Simulation summary

* pseudomorphic Si0.5Ge0.5 layer on the Si(001) substrate, Ge atom (bonded to 3 Si at 2.41 to 2.43 Å; 2.1 Å from the defect's centre; 1.9 Å into the Si0.5Ge0.5 from the interface) at a Si vacancy (charge -2; 0.7 Å into the Si0.5Ge0.5 from the interface) in a stack: HSE (remark: one small model of the interface) Ge IAO charge (ground state) -0.30 e